Calculated properties

[r2SCAN+rVV10] thallium protactinium selenide (Tl2Pa3Se8) (C2/m, No. 12): volume = 34 Å³ per atom